Task: estimate the PBE0 result for NbSc₂RbO₆ in C2/m.
Answer: V/N 17.4 Å^3/atom